Simulation summary

[r²SCAN] AmSb (R-3m), La substituting for Am, 1 in 14: density of states within about 0.4 eV of the Fermi level = 1.765 states/eV per atom, spin polarisation near the Fermi level = 7.60 %, net spin moment of the cell = 6.247 μB, largest spin moment on one atom = 6.507 μB
[HSE06] Ta2Mn3Ge (R-3m, No. 166), substitutional hafnium on the tantalum site, substitution level 1/8 (remark: doubtful): substitution energy = -1.86 eV